| crystal | case | functional | remark | BE(Hf 4f7/2) relative to E_vac of the surface prior to adsorption (single-line experimental calibration) [eV] |
|---|---|---|---|---|
| amorphous HfO2 with 6.7 F per nm² | surface Hf atom (bonded to 3 O and 4 F, and to N of the adsorbate; 2.6 Å below the adsorbate-free surface's top heavy atom) beside intact adsorbed SiMe2(NMe2)2, coverage 0.84 per nm² | PBEsol ΔSCF on r²SCAN+rVV10 geometries | its lab check passed, but had no case like this; one small patch, and a learned potential made the glass; the surface is metastable, as it has a lower form; its calibration, in a metal, may not carry over; less sure for a transition metal in a compound | 22.31 |